First-principles data

When Ta₃Zr₃CN₂ (P3m1) is calculated with r2SCAN-L, the density of states within about 0.2 eV of the Fermi energy is 0.531 states/eV per atom.
When lanthanum lutetium iron oxide (LaLuFe₂O₆) (R32) is calculated with DFT-PBEsol, the density of states within about 0.4 eV of the Fermi energy is 0.550 states/eV per atom, the spin polarization near the Fermi level is -62.49 % and the largest local magnetic moment (spin contribution) is 2.461 μB.
When Be3Zn2SeTe4 (R3m) (-2.25% uniaxial strain along [11-20]) is calculated with DFT-HSE06, the calculated Eg is 2.07 eV.
We ran SevenNet-0 (machine-learned potential) on CsCaCO₃F (P6̄m2) (remark: without LO-TO splitting) and found that its highest optical phonon frequency at Γ is 1409 cm⁻¹.
We ran AK13 on aluminum gallium arsenide (AlGa₄As₅) (R3m) and found that its harmonic mean of the directional hole effective masses is 0.199 m0.
We ran optB88-vdW on vanadium tungsten sulfide (VW₂S₄) (C2/m) (remark: doubtful: it includes the strain energy of another functional's geometry) and found that its formation energy per atom is -0.78 eV per atom.
When cesium lithium palladium fluoride (CsLiPdF₆) (P312) is calculated with SOGGA, the volume per atom is 17.3 Å³/atom.
We ran DFT-PBEsol on MgIn₂SeSTe₂ (P1) (remark: doubtful) and found that its mean clamped-ion dielectric constant is 7.890 and its static refractive index n(0) averaged over directions is 2.809.